Computed values

HSE06 ΔSCF on r2SCAN+rVV10 geometries predicts that a surface Hf atom (bonded to 6 O, and to N of the adsorbate; 1.8 Å below the adsorbate-free surface's top heavy atom; one of 2 alike) beside the adsorbed product of the step O-H* + Mo(NtBu)2(NMe2)2 → O-Mo(NtBu)2(NMe2)* + HNMe2 on hydroxylated m-HfO₂(1̄11) with terminal and bridging OH coverages of 2.3 and 2.3 nm⁻² (surface concentration Γ = 0.76 nm⁻²) (remark: its lab check passed, but had no case like this; its calibration, in a metal, may not carry over; the product may have lower forms; less sure for a transition metal in a compound) has an EB(Hf 4f7/2) (adsorbate-free surface E_vac = 0, calibrated to one experimental line) of 21.35 eV.
r2SCAN ΔSCF on r2SCAN+rVV10 geometries gives a Hf atom (in Cl3H2Hf2O3; bonded to 3 O, and to 2 O of the surface) of the adsorbed product of the step Hf-O-H* + HfCl4 → Hf-O-HfCl3* + HCl (earlier: HfCl4 binds at O-H and loses Cl as HCl, then H2O replaces the grafted group's Cl with OH, releasing HCl (three times)) on (101)-oriented α-cristobalite SiO₂ with a single-silanol surface concentration of 4.9 × 10¹⁴ cm⁻² (surface concentration Γ = 0.61 nm⁻²) (remark: its lab check passed, but had no case like this; its calibration, in a metal, may not carry over; the product may have lower forms; less sure for a transition metal in a compound) an EB(Hf 4f7/2) (adsorbate-free surface E_vac = 0, calibrated to one experimental line) of 23.10 eV.